DFT results

| Crystal | Symmetry | System | Functional | Remark | Result |
|---|---|---|---|---|---|
| PtAg3 | R-3m | (11-20) surface, 5.6 Å film | HSE06 | - | density of states within about 0.2 eV of the Fermi level 0.289 states/eV per atom |
| V6Cr5Al | C2/m | Mn substituting for V (next to 1 Al, 7 Cr and 6 V), 1 in 12 | LDA | doubtful: it includes the strain energy of another functional's geometry | substitution energy -0.05 eV |